{"compound": "Al2 Co3 Nb1", "space_group": "No. 123", "method": "DFT (LDA)", "remark": "without LO-TO splitting", "highest optical phonon frequency at Γ [cm-1]": 394}
{"compound": "Mg1 S4 Se2 Zn5", "space_group": "No. 156", "method": "optPBE-vdW", "formation enthalpy [eV atom⁻¹]": -0.94}
{"compound": "Mo3 Ta1 Ti2", "space_group": "No. 123", "method": "PET-MAD-S 1.6 (machine-learned potential)", "modulus of rigidity (Hill average) [GPa]": 37.27, "VRH Young's modulus [GPa]": 103.9, "c11 [GPa]": 232.3, "c12 [GPa]": 130.4, "c13 [GPa]": 131.6, "c33 [GPa]": 222.3}
{"compound": "Ga1 Li1 S1 Se1", "space_group": "No. 24", "system": "-3% biaxial strain in the (010) plane", "method": "hybrid DFT (HSE06)", "lowest optical phonon frequency at Γ (imaginary shown as negative) [cm-1]": 91.31}